Calculated properties

- rhombohedral AgBiSe2 in R-3m, V on Bi's site: r2SCAN with HSE06 band edges acceptor ionization energy (0/1-) 0.40 eV, Ec − ε(0/1-) 0.33 eV
- GeAs4Se7 in P-3m1, (0001) surface, ending in Se over As, Se and As, from the bulk band edges: HSE06 hybrid DFT EA 4.59 eV
- CdZnSi2P4 in #82, arsenic on the silicon site, 2b position, fractional coordinates 0, 0, 0.5: r2SCAN with HSE06 band edges unpaired electron number in the q = +1 state 0.00, unpaired electron number in the q = 0 state 1, unpaired electron number in the q = -1 state 0.00
- tetragonal strontium magnesium molybdenum oxide, magnesium on the strontium site, growth conditions giving the lowest defect formation energy: r2SCAN with HSE06 band edges defect formation enthalpy with the Fermi energy at midgap 2.18 eV
- DyMg(110) in #221, DyMg termination above DyMg: r2SCAN meta-GGA average surface stress (fxx + fyy)/2 (positive in tension) 0.3 N/m
- niobium tetratelluride (NbTe4) in #124, (210)-oriented surface, Te termination above Te, a half layer of Te and Te: r2SCAN+rVV10 electron work function 4.21 eV
- Ti3VC3(110) in #63, a half layer of TiC termination above V: r2SCAN meta-GGA electron work function 3.18 eV
- MgCd2ZnSe4 in I-4, (001) surface, ending in Cd (out of MgCd) over 2 Se, from the bulk band edges: HSE06 hybrid DFT IP 6.06 eV
- zinc monoselenide (ZnSe), complex formed by chlorine on the selenium site and a vacancy on the selenium sublattice: HSE06 hybrid DFT (remark: the host may rearrange around Cl_Se–v_Se(-1)) pair binding energy for Cl(Se)^{1+} + V(Se)^{0} + 2 e⁻ → (Cl(Se)–V(Se))^{1-} (positive means attraction) 1.06 eV
- Sc(TeO3)F in #52, vanadium on the scandium site, crystallographic site 4d, (x, y, z) = (0.07, 0.25, 0.25): r2SCAN with HSE06 band edges unpaired electron number in the q = +2 state 0.00, unpaired electron number in the q = +1 state 1, unpaired electron number in the q = 0 state 2, unpaired electron number in the q = -1 state 3
- Y2OS2 in #14, neutral vacancy on the oxygen sublattice, O-rich growth conditions: r2SCAN meta-GGA formation energy 6.82 eV
- Na2Ir(OH)6(001) in #2, OH termination above Na, from the bulk band edges: r2SCAN+rVV10 IP 3.25 eV
- Sr3ScSb3(001) in #14, Sr termination above Sb: r2SCAN+rVV10 γ_surf 0.62 J/m2
- ordered Hf0.5Ti0.5O2 in #88, vacancy on the hafnium sublattice, growth conditions giving the lowest defect formation energy: r2SCAN with HSE06 band edges formation energy at the VBM for charge state +4 1.78 eV, formation energy at the VBM for charge state +3 2.75 eV, formation energy at the VBM for charge state +1 5.25 eV, formation energy at the VBM for charge state 0 6.67 eV, formation energy at the VBM for charge state -1 8.37 eV, formation energy at the VBM for charge state -2 9.81 eV
- NaNd3GeS7(11-20) in #173, a half layer of Na2Ge2S2 termination above 2 S: r2SCAN meta-GGA outward shift δz of outer Na atoms with respect to mid-slab 0.27 angstrom, outward shift δz of outer S atoms with respect to mid-slab -0.20 angstrom, outward shift δz of outer Ge atoms with respect to mid-slab -1.08 angstrom
- SrMo2(PO4)3(01-12) in #167, Sr termination above O and, on the other side, O termination above PO2: r2SCAN meta-GGA mean surface energy γ 1.02 J/m2, mean tensile surface stress averaged over in-plane directions -0.2 N/m
- stannous hydrogen phosphate (SnHPO4) in #14, sulfur on the oxygen site, 4e site (0.49, 0.08, 0.77), in equilibrium with the decomposition products of the host: r2SCAN+rVV10 with HSE06 band edges defect formation enthalpy with the Fermi energy at midgap 0.98 eV
- quartz (silicon(IV) oxide) in #154, complex formed by hafnium on the silicon site and hafnium on the silicon site: PBE0 ε(1+/0) − Ev 0.98 eV, acceptor ionization energy (0/1-) 7.51 eV
- MgRh3Al2 in P4/mmm, (001) surface, ending in Mg over Rh: r2SCAN meta-GGA electron work function 2.56 eV
- SrZnSi(0001) in #194, a half layer of Sr termination above ZnSi: r2SCAN meta-GGA γ_surf 1.02 J/m2
- 8H-SiC in P63mc, As on Si's site, site 2b at 1/3 2/3 0.38: r2SCAN with HSE06 band edges (remark: further charges may be stable) ε(1+/0) − Ev 2.60 eV, donor ionization energy (1+/0) 0.05 eV; vs expt.: SiC (4H, P63mc): defect level below the conduction band 127 meV (for As, donor, cubic site)
- cassiterite (tin(IV) oxide), gallium on the tin site: r2SCAN with HSE06 band edges (remark: further charges may be stable) ZPL (e⁻ capture at q = 0) 1.91 eV, Franck–Condon relaxation energy on electron trapping by the 0 charge state 0.97 eV, avg. phonon energy (e⁻ capture at q = 0) 54 meV, lower limit on the Huang–Rhys factor for electron capture by a center of charge 0 17.9, classical electron capture barrier ΔEb (initial charge 0) 0.23 eV, peak emission energy Eem for electron capture at charge 0 (if radiative) 0.94 eV
- BaAl4Sb2O12(110) in #87, a half layer of Ba termination above 3 O: r2SCAN meta-GGA γ_surf 1.14 J/m2
- sodium metathioborate (NaBS2) in #167, (11-20)-oriented surface, Na (out of Na2S) termination above NaS (out of Na2S) and S, from the bulk band edges: r2SCAN meta-GGA EA 1.69 eV